Compound; Space group; System; Functional; Remark; Result
Ca4MgTe5; R-3m; -; optB88-vdW; -; calculated direct band gap 2.423 eV
Se5SnZn4; Imm2; biaxially strained by +1% in the (001) plane, cell otherwise fixed; DFT (PBEsol); without LO-TO splitting; highest Γ-point phonon frequency 218 cm⁻¹
CoSi2; I4/mcm; at 3 GPa; DFT (PBEsol); -; calculated VBM–CBM gap 0.00 eV
Ni8Re; I4/mmm; -; AM05; -; near-Fermi-level density of states (DOS, window half-width ≈ 0.2 eV) 1.250 states/eV per atom